Within r²SCAN, an In atom (bonded to 6 O; 3.57 Å from the defect) at interstitial H (charge +1; as a hydroxyl; nearest metals Ga at 2.4 Å, Ga at 2.5 Å, In at 2.7 Å, Ga at 2.8 Å and In at 3.5 Å) in amorphous InGaZnO4 of low density (5.53 g/cm³) (remark: such values missed their lab check, which had only other elements; a learned potential made the glass) is found to have a C_Q (e²qQ/h) of ¹¹⁵In of 199 MHz and an asymmetry η_Q of the quadrupole coupling tensor of 0.56.
Within r2SCAN+rVV10, an O atom (bonded to H and C, and to Rh of the surface) of intact adsorbed CF3COOH on clean Rh(111) surface (adsorbate coverage of 1.01 per nm²) is found to have an interatomic distance between bonded O and H atoms of 0.97 angstrom, an interatomic distance between bonded O and C atoms of 1.48 angstrom, a d(O–Rh_surf) of 2.19 angstrom and a vertical position with respect to the top non-H surface atom prior to adsorption of 2.1 angstrom.
the reaction CHCC* → CH* + C2* on Al-terminated Al3Ta(110) was studied in RPBE//rev-vdW-DF2 (remark: not checked against measurements), where its surface reaction energy ΔE, each adsorbate in its own cell equals 1.46 eV.
the gas-phase ion-pair formation e⁻ + CoCl(CO) → CoCl⁻ + CO⁺ + e⁻ was studied in B2GP-PLYP-D3(BJ)//ωB97X-D3(BJ) (remark: not checked against measurements), where its thermochemical reaction threshold ΔE(0 K) equals 14.99 eV.
Within HISS, an O vacancy with added 2 H near the interface of orthorhombic Hf0.5Zr0.5O2(100) on amorphous SiO2 (in orthorhombic Hf₀.₅Zr₀.₅O₂, 0.3 Å from interface 1) (remark: one site in one model; the passivant doesn't stay bonded at the defect; not checked against measurements) is found to have a binding energy (positive if bound) relative to 2 free H atoms (Fermi level at the VBM of orthorhombic Hf0.5Zr0.5O2) of 11.83 eV and a binding energy (positive if bound) relative to 2 free H atoms (Fermi level at mid-gap of orthorhombic Hf0.5Zr0.5O2) of 5.39 eV.
The reaction Ru(EtCp)2 → C14H17Ru* + H* (by C-H scission; Ru(EtCp)2 = bis(ethylcyclopentadienyl)ruthenium) at a full inhibitor layer of thiophene (bound by thiophene → C4H4S*; 2.5 per nm²), less one molecule per cell, on bare Ru(0001) (1.57 nm² cell, gas at 10 Pa) was studied in transition-state theory on rev-vdW-DF2//r2SCAN+rVV10 (remark: not checked against measurements; an unconfirmed saddle; with estimated vibrations), where its Arrhenius activation energy of the reaction from the adsorbed state at 250 °C equals 0.51 eV, its common logarithm of the forward reaction rate coefficient (per second, from the adsorbed state) at 250 °C equals 8.0, its base-10 logarithm of the reverse rate coefficient in s⁻¹ at 250 °C equals 10.0 and its log10 γ (γ = reaction probability per collision) at 250 °C equals -1.6.
The etch step *HfF4 + *O + HF(g) + H2O(g) → *HfF4-F + *O-H + H2O(g) (HF splitting its H-F bond over HfF4 and O, with H2O as the proton's relay) on amorphous HfO2 with 6.7 F per nm² (at a site where one Hf atom starts bonded to O at 1.96, O at 2.03, O at 2.03, F at 2.16, F at 2.18, F at 2.25, F at 2.43 Å, 1.19 nm² cell) was studied in r2SCAN+rVV10 (remark: not checked against measurements; a barrierless path may exist; a higher saddle may lie on the way; one patch of a glass that a learned potential made; one site of one small amorphous model; the saddle covers only a later part of the step; the surface is metastable, as it has a lower form), where its barrier height measured from the adsorbed state equals 0.29 eV and its TS energy relative to separated reactants equals -1.80 eV.
(ethylcyclopentadienyl)(pyrrolyl)ruthenium adsorbed on hydroxylated m-ZrO₂(1̄11) with 4.5 bridging OH/nm² (supercell area of 1.33 nm²) was studied in HSE06-D3(BJ)//r2SCAN+rVV10 (remark: not checked against measurements), where its E_ads of the molecule (negative = bound) equals -1.86 eV.
Within ωB97M-V//ωB97X-D3(BJ), the gas-phase dissociation GeF4(py) → GeF4 + pyridine (py: pyridine) (remark: not checked against measurements) is found to have a bond dissociation energy (BDE) at 0 K of 0.81 eV.
Within r²SCAN, the 12 Zn atoms in amorphous Ga-Zn oxide (Ga:Zn = 5:1) (defect-free, quenched sample 1) (remark: not checked against measurements; a learned potential made the glass) is found to have an average initial-state Zn 1s binding energy shift of the 7 atoms coordinated by 4 O, relative to the average over all Zn atoms of -0.06 eV and an average initial-state Zn 1s binding energy shift of the 5 atoms coordinated by 5 O, relative to the average over all Zn atoms of 0.08 eV.
The etch step (*O)SiF3 + CF2(g) → SiF3-CF2-*O (CF2 inserting into the Si-O back bond; once the site has reacted with 2 HF) on amorphous SiO2 with 4.1 OH per nm² (at a site where one Si atom starts bonded to F at 1.56, F at 1.57, F at 1.57, O at 1.60 Å, 1.45 nm² cell) was studied in transition-state theory on ωB97M-V//r2SCAN+rVV10 with a CCSD(T) cluster correction (remark: r2SCAN+rVV10 missed its lab check on barriers; one patch of a glass that a learned potential made; one site of one small amorphous model; the surface is metastable, as it has a lower form), where its lg(r/s⁻¹) per free surface site at 25 °C, starting from the gas at a pressure of 1 Torr equals -10.8, its lg(r/s⁻¹) per free surface site at 250 °C, starting from the gas at a pressure of 1 Torr equals -5.9, its lg(r/s⁻¹) per free surface site at 600 °C, starting from the gas at a pressure of 1 Torr equals -3.1, its log10 of the rate coefficient in s⁻¹ for crossing the activation barrier from the adsorbed state, 25 °C equals -6.0, its log10 of the rate coefficient in s⁻¹ for crossing the activation barrier from the adsorbed state, 250 °C equals 1.1 and its log10 of the rate coefficient in s⁻¹ for crossing the activation barrier from the adsorbed state, 600 °C equals 4.9.
Within r²SCAN, Hᵢ in V₂AlC (P6₃/mmc) (another low-energy site, H with 3 Al and 2 V neighbors, 1.67 Å from the nearest ideal Al lattice position) is found to have a H LVM energy (lowest of 3 modes, fixed host) of 71 meV, an intermediate ħω of the three localized H modes in a rigid host lattice of 142 meV and a highest vibrational mode energy ħω of H (host atoms fixed) of 142 meV.
Within r²SCAN, La on Al's site next to interstitial H in alpha-Al2O3 (R-3c) (charge +1, C1 symmetry, local vibrational mode: the 2nd highest of 2, a bend or wag of H across its bond to O) is found to have a fractional contribution of the defect's hydrogen atom to the kinetic energy of the mode of 0.93 and an inclination to the c axis of the motion of the hydrogen atom in the defect of 52 degrees.
Within PBEsol on HSE06 geometries, the V_C–V_Si pair in 3C-SiC (3C polytype, charge +1, spin 3/2, about C3v symmetry, nucleus: Si with 4 C at 1.88 to 1.89 Å, 4.61 Å from the atom with the most spin, mean of 6 alike) (remark: a state with opposed spins is lower; not HSE06's ground state) is found to have an integrated spin magnetization in the atom's Voronoi volume of 0.008 electrons.
W adatom on suspended graphene with a 5-7 tilt grain boundary (misorientation angle 21.8°) (as-landed position, N_sheet = 96 with PBC) was studied in r2SCAN+rVV10, where its work function of the face carrying the atom equals 4.24 eV.
Within RPBE//r2SCAN+rVV10, the reaction HCl(g) → Cl(surface) + 1/2 H2(g) on TiN(111), with a full layer of O in the places of the next N, after adsorbing 12.9 Cl per nm² (cell area 0.93 nm²) (remark: not checked against measurements; a rebuilt layer, which a real surface needn't reach) is found to have an integral reaction energy at this coverage, averaged from zero coverage of -0.18 eV.
Within ωB97M-V/C-PCM//B3LYP-D4, the hydrolysis of a silicon nitride cage cluster (Si₄(NH)₆, SiH-NH at the reacting corner, H at the others) at that corner's Si–N bond in water with assistance from H₃PO₄ (3 additional explicit water molecules, 1 M etchant, associative mechanism) (remark: this method missed its lab check; no saddle was found, so a constrained structure stands in for it) is found to have a G(TS1) − G(separated reactants) for Si–O formation at 25 °C of 25.5 kJ mol⁻¹.
A Zn atom (bonded to 5 O; to 4 O without the defect; 3.63 Å from the defect) at an O vacancy (charge 0; the missing O was bonded to 1 In and 3 Zn; nearest metals In at 1.5 Å, Zn at 1.5 Å, Zn at 2.4 Å, Zn at 2.9 Å and In at 3.5 Å) in amorphous indium gallium zinc oxide with an atomic ratio of In:Ga:Zn = 5:1:6 was studied in r²SCAN (remark: such values missed their lab check; a learned potential made the glass; it may ionize in a larger cell), where its C_Q(⁶⁷Zn) equals 15.4 MHz and its asymmetry η_Q of the quadrupole coupling tensor equals 0.29.
Within HSE06 on r2SCAN geometries, an O vacancy (charge +1; the missing O was bonded to 1 In and 3 Zn; nearest metals Zn at 1.9 Å, In at 1.9 Å, Zn at 2.3 Å, Zn at 2.5 Å and Zn at 3.5 Å) in amorphous indium gallium zinc oxide with an atomic ratio of In:Ga:Zn = 1:1:2 (remark: not checked against measurements; a learned potential made the glass; this form is never the stable one in HSE06) is found to have a standard deviation of the complete electron paramagnetic resonance line shape from hyperfine coupling to indium, gallium and hydrogen nuclei of 371.6 mT, a standard deviation of the full EPR spectrum due to In, Ga and H hyperfine splittings excluding the largest-contributing nucleus of 4.5 mT and a spin PR (fraction of the ~160-atom supercell) of 0.041.
a (001) superlattice of perovskite SrTiO3 and SrZrO3 (1 and 1 cation planes in turn, stress-free, space group Pc) was studied in DD-PBE0 on r2SCAN+rVV10 geometries (remark: not checked against measurements), where its theoretical band gap equals 4.3 eV.
Ge_W defect in a free-standing 2H-WSe₂ monolayer was studied in rev-vdW-DF2 (remark: not checked against measurements), where its formation energy when neutral (from diamond-structure Ge and bcc W) equals 4.02 eV.
HfCl4 adsorbed on a full inhibitor layer of diethyl sulfide (bound by Et2S → C2H5S* + C2H5*; 2.7 per nm²), less one molecule per cell, on clean W(110) surface (supercell area of 1.48 nm²) was studied in rev-vdW-DF2//r2SCAN+rVV10 (remark: not checked against measurements), where its E_ads of the molecule (negative = bound) equals -2.13 eV.
Mn_Ga in monoclinic Ga₂O₃ (charge 0, spin 2, on the Ga site with 6 O at a mean 2.00 Å, about C1 symmetry, nucleus: Ga with 4 O at 1.83 to 1.87 Å, 3.28 Å from the atom with the most spin, mean of 2 alike) was studied in HSE06 (remark: the isotropic part lacks core polarization), where its principal value of A(⁶⁹Ga) closest to zero equals 5.83 MHz, its gallium-69 hyperfine parameter along the principal axis of second-strongest coupling equals 5.89 MHz and its ⁶⁹Ga principal hyperfine coupling constant (largest in magnitude) equals 7.99 MHz.
the decomposition of surface-bound CH₃OH to surface-bound CH₂OH and H on Mo(110) with 6.2 coadsorbed Br atoms per nm² (A = 1.12 nm²) was studied in harmonic transition-state theory on optB88-vdW//rev-vdW-DF2 (remark: the same calculation in rev-vdW-DF2 missed its lab check on clean surfaces' barriers; any barrier to entering the layer is left out), where its log10 of the probability of reaction per impinging gas molecule at 300 °C, provided the layer does not block it equals -5.7.